DFT results

amorphous Ga2O3, O atom (bonded to 3 Ga at 1.90 to 2.13 Å), defect-free, melt-quenched sample 4 by HSE06 on r2SCAN geometries (remark: such values missed their lab check; a learned potential made the glass) → ¹⁷O quadrupole coupling C_Q (eQV_zz/h) 5.37 MHz